Calculated properties

With r²SCAN, we obtain for NbAlB (Cmcm) a magnetic moment of 0.0 μB/atom.

With PBE, we obtain for Ca3Ge (Pnma) a magnetic moment of 0.0 μB/atom.

With PBE, we obtain for SmRh (Pnma) (remark: 4f moments left out) a magnetic moment of 0.0 μB/atom.

With HSEsol, we obtain for MgZn₂BeTe₄ (Pm) a magnetic moment of 0.0 μB/atom.

Calculations on Li₂Ba₄Bi₃ (I4/mmm) with r²SCAN yield a magnetic moment of 0.0 μB/atom.

Calculations on LuNiGe₃ (Cmmm) with r²SCAN yield a magnetic moment of 0.0 μB/atom.

Calculations on FeNiSi (Pnma) with PBE yield a magnetic moment of 0.6 μB/atom.

With r²SCAN, we obtain for Ba₂MnSiN₅ (Cc) a magnetic moment of 0.0 μB/atom.

With r2SCAN+rVV10, we obtain for elpasolite K₂NaScF₆ (Fm-3m) a magnetic moment of 0.0 μB/atom.

With r2SCAN+rVV10, we obtain for BaSi₃P₄S (I2₁2₁2₁) a magnetic moment of 0.0 μB/atom.

Calculations on CsBe₄As₃ (P4/mmm) with r2SCAN+rVV10 yield a magnetic moment of 0.0 μB/atom.

Calculations on LiBiO₂ (P4mm) with optB86b-vdW yield a magnetic moment of 0.0 μB/atom.

Calculations on Fe₉Rh₇ (Pm-3m) with r²SCAN yield a magnetic moment of 2.3 μB/atom.

With PBE, we obtain for Cs₂AuSn₂ (I-4) a magnetic moment of 0.0 μB/atom.

With HSE06+D3, we obtain for rhombohedral cesium lead fluoride a magnetic moment of 0.0 μB/atom.

Calculations on Ge₂Te₃ (P1) with r2SCAN+rVV10 yield a magnetic moment of 0.0 μB/atom.

With r²SCAN, we obtain for Li₂Ni₃O₆ (C2/m) a magnetic moment of 0.0 μB/atom.

With r2SCAN+rVV10, we obtain for corundum-type cobaltic oxide a magnetic moment of 0.0 μB/atom.

Calculations on Bi2Sn2Te5 (P3m1) with r2SCAN+rVV10 yield a magnetic moment of 0.0 μB/atom.

With r2SCAN+rVV10, we obtain for BaBe₂N₂ (Pmc2₁) a magnetic moment of 0.0 μB/atom.

With r²SCAN, we obtain for LaAgAu (Pnma) a magnetic moment of 0.0 μB/atom.

With r²SCAN, we obtain for NdO(OH) (P2₁) (remark: 4f moments left out) a magnetic moment of 0.0 μB/atom.

Calculations on CsICl₄ (I4/mcm) with PBE yield a magnetic moment of 0.0 μB/atom.

With PBE, we obtain for Ruddlesden-Popper Ba₂ZrS₄ a magnetic moment of 0.0 μB/atom.

Calculations on KAsO3 (C2221) with HSE06 yield a magnetic moment of 0.0 μB/atom.

With r²SCAN, we obtain for Ba₃AsAt₃ (I4₁32) a magnetic moment of 0.0 μB/atom.

With r2SCAN+U, we obtain for TlCrF3 (I4/mcm) a magnetic moment of 0.0 μB/atom.

Calculations on NaLuSn (Pnma) with r²SCAN yield a magnetic moment of 0.0 μB/atom.

With PBE, we obtain for Ti₃Ta₂Al₁₅ (Fmmm) a magnetic moment of 0.0 μB/atom.

With PBE, we obtain for BaTa2O6 (P-62c) a magnetic moment of 0.0 μB/atom.

With r²SCAN, we obtain for MnSc₂VO₆ (R3) (remark: the magnetic order is undecided) a magnetic moment of 0.0 μB/atom.

With r²SCAN, we obtain for MgNiGeO₄ (Imma) a magnetic moment of 0.0 μB/atom.